oxygen-deficient Al-doped rutile TiO₂ (2 Ti-site Al and 1 O vacancy in 8 f.u.), lowest arrangement found, (100) film at -2% biaxial strain, space group P1
functional: r²SCAN+rVV10
remark: not checked against measurements
average bond length at the Al sites: 1.863 angstrom
length of the shortest bond to any aluminum atom: 1.772 angstrom
CN_eff(Al): 5.4
maximum displacement d_max of Al from its ideal site: 0.27 angstrom
average bond length at the Ti sites: 1.918 angstrom
length of the shortest bond to any titanium atom: 1.741 angstrom